ZrMoN2 (P-3m1, trigonal) by PET-OMAD-S (machine-learned potential) -> second-order elastic constant C44 221.6 GPa
KScTi2O6 (Pmm2, orthorhombic) by DFT (LDA) -> computed bandgap 2.92 eV